Computed values

K3RbSr4Bi4 [I4mm] by PBEsol+D3(BJ) (remark: doubtful) => hole effective mass (harmonic mean over directions) 1.140 m₀
trigonal InAl3N2As2 [P3m1, no. 156], at 10 GPa by r2SCAN meta-GGA => density of states N(E) averaged over approximately E_F ± 0.2 eV 0.055 states/eV per atom